Computed values

r²SCAN+rVV10 run on isolated slab with 8 metal-atom layers built from bulk ferroelectric Pca21 Hf0.5Zr0.5O2 in the (101) orientation, spontaneous polarization along c, Hf/Zr/Hf/Zr plane sequence, top and bottom surfaces each with 5 H2O added per 37 Å² (remark: not checked against measurements; some molecules are loosely bound and turn easily; sensitive to the arrangement of H) finished: vacuum level at the polarization's positive face minus that at its negative face = -3.73 eV, change in ionisation energy from the bare film (from the bulk band edge, mean of both faces) = -0.18 eV
PBEsol on r²SCAN+rVV10 geometries run on isolated slab with 6 metal-atom layers built from bulk ferroelectric Pca21 ZrO2 in the (001) orientation, P ∥ c, Cl⁻(ads) on the P+ face and H⁺(ads) on the P− face, 1 of each per 27 Å² cell (remark: not checked against measurements; sensitive to the arrangement of H) finished: vacuum level at the polarization's positive face minus that at its negative face = 0.31 eV
LDA on r²SCAN+rVV10 geometries run on isolated slab with 2 metal-atom layers built from bulk ferroelectric Pca21 HfO2 in the (001) orientation, polar axis [001], coverage of 2 H2O per 26 Å² on each face, with 1 H⁺ per 26 Å² shifted from the positive face to the negative face (remark: not checked against measurements; sensitive to the arrangement of H) finished: vacuum level at the polarization's positive face minus that at its negative face = -0.16 eV